DFT results

MoSeTe (P-6m2), P-6m2 order with 7% unlike pairs
functional: DFT-LDA
remark: doubtful: it includes the strain energy of another functional's geometry
formation energy from the elements: -0.45 eV atom⁻¹

HfZrTi2Se8 (P3m1)
functional: r²SCAN+D3(BJ)
remark: doubtful: the gap is so narrow that the bands may be crossed or inverted
theoretical smallest direct gap: 0.352 eV

Li2In3Sn2Pb (Pmmm), +0.75% biaxial strain in the (001) plane
functional: DFT (PBE)
remark: doubtful
strain energy: 0.544 meV per atom

Ti8C5 (R-3m), -2.25% biaxial strain in the (0001) plane, other dimensions held
functional: DFT-LDA
density of states N(E) averaged over approximately EF ± 0.4 eV: 0.504 states/eV per atom